DFT results

## tetragonal Sc2AgGa (P4/mmm, #123), Zn dopant on a Ga site (Zn_{Ga}), 1 in 8
HISS results
N(E) within ~0.4 eV of E_F: 0.453 states/eV per atom